compound	case	theory	remark	binding energy E_b of the zinc 2p3/2 level with respect to the vacuum level of the surface without adsorbates (calibrated to one measured line) [eV]
fluorinated hexagonal (wurtzite) ZnO(10-10) with a surface F density of 11.9 nm⁻²	surface Zn atom (bonded to 2 F and O, and to Cl of the adsorbate; 1.3 Å below the adsorbate-free surface's top heavy atom) beside reacted BCl3 (split into BCl2 (on O) and Cl (on Zn)), coverage = 0.75/nm2	r2SCAN ΔSCF on r2SCAN+rVV10 geometries	its lab check passed, but had no case like this; the surface is metastable, as it has a lower form; its calibration, in a metal, may not carry over; other products may be lower	1028.60